First-principles data

[r2SCAN meta-GGA] MAX-phase Cr2GaN, substitutional Al on the Cr site (Al_Cr), site fraction 1/16 (remark: doubtful): density of states within about 0.4 eV of the Fermi level = 0.433 states/eV per atom, largest spin moment on one atom = 2.364 μB
[r2SCAN meta-GGA] LaTa4O12 in No. 229, neutral La interstitial (La_i), periodic cell with 34 atoms: density of states within about 0.4 eV of the Fermi level = 0.136 states/eV per atom
[optB88-vdW] Hf4Co7Ge6 in No. 229, substitutional In on the Hf site (In_Hf), site fraction 1/8: density of states within about 0.4 eV of the Fermi level = 0.518 states/eV per atom
[r2SCAN meta-GGA] Ba2Ga3Si in No. 69, neutral missing Ga atom (v_Ga) (site 1 of 2), periodic cell with 24 atoms: density of states within about 0.4 eV of the Fermi level = 0.516 states/eV per atom
[DFT-LDA] MgGa in No. 187: density of states within about 0.4 eV of the Fermi level = 0.343 states/eV per atom
[HSE06 hybrid DFT] Ti8Ta2Al4C5Cl in No. 8, long dopant–dopant distance: density of states within about 0.4 eV of the Fermi level = 0.324 states/eV per atom
[DFT (PBEsol)] FeNi6Ge in No. 123: density of states within about 0.4 eV of the Fermi level = 0.808 states/eV per atom, spin polarisation near the Fermi level = -32.17 %, largest spin moment on one atom = 2.908 μB
[r²SCAN+D3(BJ)+SOC] ordered Hf0.5Ti0.5S0.5Se1.5 in No. 156, substitutional I on the Se site (I_Se) (site 6 of 6), site fraction 1/18: density of states within about 0.4 eV of the Fermi level = 0.347 states/eV per atom
[r²SCAN+SOC] HfTa2Nb3N6 in P-6m2, neutral Hf-on-Ta antisite, 48-atom cell: density of states within about 0.4 eV of the Fermi level = 0.220 states/eV per atom
[GFN1-xTB (tight binding)] ordered Ge0.75Si0.25C in No. 6, substitutional Sn on the Si site (Sn_Si), site fraction 1/4 (remark: doubtful: it relaxed to a cell whose proportions differ from the given one's by over 8%): density of states within about 0.4 eV of the Fermi level = 0.251 states/eV per atom
[vdW-DF3-opt1] Sc4PAsBi2 in P2/m: density of states within about 0.4 eV of the Fermi level = 0.331 states/eV per atom
[HSE06 hybrid DFT] Au32Al15Ge in I4/mmm: density of states within about 0.4 eV of the Fermi level = 0.206 states/eV per atom
[HSE06 hybrid DFT] HfAsP in No. 129, substitutional Zr on the Hf site (Zr_Hf), site fraction 1/8: density of states within about 0.4 eV of the Fermi level = 0.264 states/eV per atom
[MGGAC] CaC6 in No. 194, substitutional B on the C site (B_C), 2.08% B doping: density of states within about 0.4 eV of the Fermi level = 0.183 states/eV per atom
[HSEsol] RuPt2CuAl8 in No. 89, neutral Ru on the Pt site (Ru_Pt) (next to 8 Al and 2 Cu), periodic cell with 24 atoms: density of states within about 0.4 eV of the Fermi level = 0.334 states/eV per atom
[r2SCAN meta-GGA] WNi6Cu5 in No. 65 (remark: doubtful: the average over energy may be far from the value at the Fermi level itself, and can even change the other way): density of states within about 0.4 eV of the Fermi level = 0.606 states/eV per atom
[DFT (PBEsol)] Au6AgSn8 in No. 148, substitutional As on the Sn site (As_Sn) (6-fold site), site fraction 1/16: density of states within about 0.4 eV of the Fermi level = 0.404 states/eV per atom
[r2SCAN meta-GGA] AgZn5Ga4 in R-3m, neutral Ag vacancy, 40-atom cell: density of states within about 0.4 eV of the Fermi level = 0.268 states/eV per atom
[MS-PBEl] SrRu2SiP in No. 107, neutral O interstitial (O_i), periodic cell with 25 atoms: density of states within about 0.4 eV of the Fermi level = 0.355 states/eV per atom
[HSE06 hybrid DFT] AgNiPtO4 in No. 74: density of states within about 0.4 eV of the Fermi level = 0.032 states/eV per atom, spin polarisation near the Fermi level = 62.41 %, largest spin moment on one atom = 1.116 μB
[optB88-vdW] CaCuSb in P63/mmc, neutral H interstitial, 24-atom cell (remark: doubtful: the average over energy may be far from the value at the Fermi level itself, and can even change the other way): density of states within about 0.4 eV of the Fermi level = 0.177 states/eV per atom
[OFR2] Ti2Pt9In in No. 123, neutral missing Ti atom (v_Ti), periodic cell with 24 atoms: density of states within about 0.4 eV of the Fermi level = 0.645 states/eV per atom
[HSE06 hybrid DFT] beta-MoGe2 in No. 139, substitutional Cd on the Mo site (Cd_Mo), site fraction 1/9: density of states within about 0.4 eV of the Fermi level = 0.207 states/eV per atom
[HSE06 hybrid DFT] Zr4NiZn3 in No. 123, substitutional Hg on the Zn site (Hg_Zn) (site 2 of 2), site fraction 1/12 (remark: doubtful: the cells may differ in a second way, such as a distortion that only some of them made, so their differences needn't come from the stated change): density of states within about 0.4 eV of the Fermi level = 0.573 states/eV per atom